First-principles data

ZrBr$_{2}$Cl [#38], neutral V$_\text{Cl}$ center, 32-atom simulation cell, with respect to the elemental phases; optB88-vdW (remark: doubtful: it includes the strain energy of another functional's geometry); energy of formation 4.49 eV
RhIn$_{2}$S$_{4}$ [#74], P$_\text{S}$ center (next to 3 In and 1 Rh), 1 out of 16; r2SCAN+SOC; density of states N(E) averaged over approximately E$_{F}$ ± 0.4 eV 0.247 states/eV per atom
Cu$_{2}$GeS$_{3}$(110) slab [#36], slab thickness = 11.1 Å; r2SCAN meta-GGA; ionization potential (IP) 5.25 eV
ordered Cd$_{0.5}$Hg$_{0.5}$Te [#14], 2D slab, 2-layer slab; GAM; computed direct gap E$_{g}$,dir 0.931 eV
Ba$_{2}$NiF$_{6}$, (0001)-oriented film, ~9 Å thick, indexed on the ordered crystal's axes, outermost Ba replaced by Pb; HSE06 hybrid DFT; conduction band minimum below the vacuum level 2.06 eV
Ba2Ir3RhGa10 [Cm]; r2SCAN+SOC (remark: doubtful: it includes the strain energy of another functional's geometry); E$_{f}$ -0.57 eV per atom
HfPdAu2 [Pmmn], (001) surface, 5.0 Å film; GGA-PBEsol (remark: doubtful); work function Φ 4.74 eV
ordered Zr$_{0.5}$Ti$_{0.5}$Te$_{2}$ [#10], neutral Te$_\text{Ti}$ center, 24-atom simulation cell, with respect to the elemental phases; optB88-vdW (remark: doubtful: it includes the strain energy of another functional's geometry); energy of formation 3.13 eV
LiBeN [#14], Ge$_\text{N}$ center, 1 out of 16; HSE06 hybrid DFT; lattice parameter a 4.649 Å; unit cell dimension b 4.846 Å; lattice parameter c 5.800 Å; mean dopant–neighbour distance over the 3 closest atoms 2.211 Å; ΔV$_{atom}$/V$_{atom}$ 7.324 %
Pd$_{2}$In [#62]; GGA-PBEsol; mean atomic volume 16.2 Å^3/atom
orthorhombic KNbO$_{3}$, neutral C$_\text{i}$ center, 30 atoms/cell; HSE06 hybrid DFT; largest atomic shift in the host crystal 0.771 Å
Lu$_{2}$BiO$_{2}$ [#139]; GGA-PBEsol; density of states N(E) averaged over approximately E$_{F}$ ± 0.2 eV 0.107 states/eV per atom; G$_{VRH}$ 37.10 GPa; Young's modulus (Voigt–Reuss–Hill average) 96.27 GPa; C$_{11}$ 147.3 GPa; C$_{12}$ 84.24 GPa; C$_{13}$ 35.42 GPa
Cu3P [P63cm]; SG4; density of states N(E) averaged over approximately E$_{F}$ ± 0.4 eV 0.158 states/eV per atom
Sr$_{3}$MgIn$_{2}$(110) slab [#123], slab thickness = 5.7 Å; HSE06 hybrid DFT (remark: doubtful: it includes the strain energy of another functional's geometry); specific surface energy 0.52 J m⁻²
MnAuZn6 [P4/mmm]; GGA-PBEsol; compression modulus 116 GPa
ZrCo$_{2}$Al(110) slab [#225], slab thickness = 4.2 Å; EAM (force field); specific surface energy 1.72 J m⁻²
LuAlSi(110) slab [#63], slab thickness = 14.7 Å; optB88-vdW; work function Φ 4.05 eV
Mg$_{2}$Pd$_{8}$Zn [#123], Pt$_\text{Pd}$ center (site 1 of 3), 1 out of 32; GGA-PBEsol; substitutional energy -0.14 eV
ordered Mg$_{0.4}$Zn$_{0.6}$S$_{0.8}$Te$_{0.2}$ [#160]; GGA-PBEsol; G$_{VRH}$ 17.28 GPa; Young's modulus (Voigt–Reuss–Hill average) 47.35 GPa; C$_{11}$ 94.41 GPa; C$_{12}$ 45.29 GPa; C$_{13}$ 37.51 GPa; C$_{33}$ 117.8 GPa
InGa$_{5}$P$_{6}$ [#25], neutral V$_\text{Ga}$ center (site 2 of 3), 24-atom simulation cell, with respect to the elemental phases; GGA-PBEsol (remark: doubtful); energy of formation 4.23 eV
Ti$_{4}$MoNi [#123]; GGA-PBEsol; density of states N(E) averaged over approximately E$_{F}$ ± 0.2 eV 1.346 states/eV per atom
Mg$_{2}$Rh$_{5}$GaB$_{2}$ [#127], Pb$_\text{Ga}$ center, 1 out of 4; r2SCAN+SOC; substitutional energy 2.19 eV
CsCuCoS2 [I-4m2], (100) surface, 3.8 Å film; MACE-MPA-0 (machine-learned potential); specific surface energy 0.32 J m⁻²
GaAl$_{2}$P$_{2}$Sb [#44], Sn$_\text{Sb}$ center, 1 out of 5; DFT-LDA (remark: doubtful: it includes the strain energy of another functional's geometry); substitutional energy 1.03 eV